Calculated properties

MoSi2 in I4/mmm, C11b structure, under a constant hydrostatic tension of 2 GPa, in shear on (110) along [1-11], other stresses relaxed, stress and strain counted from the hydrostatic state by r2SCAN => strain enthalpy (at 21% shear strain) 305.3 meV/atom, strain enthalpy (at 24.5% shear strain) 393.1 meV/atom, strain enthalpy (at 28% shear strain) 481.6 meV/atom, strain enthalpy (at 31.5% shear strain) 565.3 meV/atom
3R-molybdenum disulfide in R3m, W on the Mo site by r2SCAN+rVV10 => Bader charge of the W atom (defect charge 0) 1.49 e
an isolated pair of neutral Be and Os atoms, lowest electronic state found, head-on collision, by centre-of-mass energy by scalar-relativistic r2SCAN (remark: not checked against measurements) => distance of closest approach (at 300 eV) 0.581 Å, distance of closest approach (at 1000 eV) 0.3892 Å, distance of closest approach (at 3000 eV) 0.2493 Å
gaseous CH2SH, name: sulfanylmethyl radical by PBE0-D3(BJ)//ωB97X-D3(BJ) (remark: not checked against measurements) => vertical ionization energy 7.77 eV, anion vertical detachment energy 1.17 eV
initially bare Si0.5Ge0.5(100), with buckled dimers (p(2×2)), after adsorbing 13.1 Br per nm², in-plane supercell area: 1.23 nm2 by HSE06//r2SCAN+rVV10 (remark: a rebuilt layer, which a real surface needn't reach; one random arrangement of the alloy; r2SCAN+rVV10 missed its lab check on level shifts) => shift of the vacuum level from the unmodified surface (against the potential deep in the slab) 0.86 eV
gaseous CF2CO by PBE0-D3(BJ) => dipole moment 0.07 D, HOMO energy -7.00 eV, calculated HOMO-LUMO gap 4.38 eV, zero-point energy 47.6 kJ/mol, standard entropy at 298 K 288 J/(mol K)
cubic RuSi (ruthenium monosilicide) in Pm-3m, freestanding (110) thin film (t = 0.41 nm), 2 monolayers by RPBE on rescaled r2SCAN geometries => density of states at the Fermi level 0.729 states/(eV atom)
silicon (100) surface, 2×1 dimer reconstruction, with one hydrogen atom on each dimer atom, reaction Si-H* + TiBr4 → Si-Br* + TiHBr3, 1.18 nm² periodic slab model by r2SCAN+rVV10 => length of the new Si-Br bond in the product 2.25 Å